Computed values

compound, symmetry, theory, remark, result
HgP2, R3m, r2SCAN, -, powder d_eff 239 pm/V; maximum second-order NLO coefficient d for co-polarized fundamental and SH waves 364 pm/V; Miller's rule coefficient Δ 0.061 pm/V
CuMgInTe3, Cm, r2SCAN+rVV10 and r2SCAN, signs depend on the cell's orientation, piezoelectric constant d31 0.6 pC/N; piezoelectric constant d32 0.8 pC/N; piezoelectric constant d33 -1.4 pC/N; piezoelectric constant d35 -1.2 pC/N